First-principles data

glassy GeSe2, reaction Se-Se + H2 → Se-H + H-Se of one molecule with one Se-Se bond, at one 2.41 Å bond picked for a low transition state, with the attacked Se bonded to 1 Ge and 1 Se, and the leaving Se to 1 Se and 1 Ge at an angle of 96° to the bond, in the product / r²SCAN+rVV10 (remark: a learned potential made the glass; other bonds change too) / attacked-Se Bader charge -0.22 e / net atomic charge of the leaving Se from Bader analysis -0.19 e / Bader effective charge of the attacking H atom from the molecule 0.00 e / Bader effective charge of the H atom that undergoes transfer -0.01 e